* neutral complex [Ru(C<sub>3</sub>H<sub>2</sub>O<sub>4</sub>)(OH)(H<sub>2</sub>O)<sub>3</sub>] in water, octahedral, doublet, ligand bound by 2 carboxyl O; ligand, in any protonation state: malonate: B3LYP-D4/C-PCM with no outer waters highest harmonic frequency 3807 cm^-1